Simulation summary

[optB88-vdW] Ni5AuIn2 (#139), lattice parameters set to CoNi5In2 values: N(E) within ~0.2 eV of E_F = 0.906 states/eV per atom, spin polarization near the Fermi level = -13.00 %, maximum local spin moment = 0.079 μ_B
[PBEsol] MgLi2SiS4 (I-42m): shear sound speed (polycrystalline) = 3.011 km s⁻¹, Debye temperature derived from elastic moduli = 371.7 K
[PBEsol] In2GaAl2P5 (#119) (remark: without LO-TO splitting): top zone-centre optical mode = 434 cm^-1
[SevenNet-0 (machine-learned potential)] TaNi7 (#225), uniaxially strained by +3% along [110], zero transverse strain: strain energy E_s = 9.423 meV/atom, stress along the uniaxial loading direction (positive for tension) = 8.261 GPa